Calculations on an ordered alloy formed by replacing 1 out of every 32 Si atoms with As in Si [Fd3̄m] (charge-neutral Si₃₁As cell with I4̄3m symmetry, under [111] uniaxial tensile stress, remaining stresses zero) with r2SCAN (remark: run without spin, though a magnetic state lies lower at the highest stress) yield a separation of the silicon–arsenic neighbours most extended by the load at 0% applied tensile strain of 2.426 angstrom, a separation of the silicon–arsenic neighbours most extended by the load at 1% applied tensile strain of 2.442 angstrom, a separation of the silicon–arsenic neighbours most extended by the load at 2.5% applied tensile strain of 2.471 angstrom, a separation of the silicon–arsenic neighbours most extended by the load at 5% applied tensile strain of 2.530 angstrom, a separation of the silicon–arsenic neighbours most extended by the load at 7.5% applied tensile strain of 2.603 angstrom and a separation of the silicon–arsenic neighbours most extended by the load at 10% applied tensile strain of 2.695 angstrom.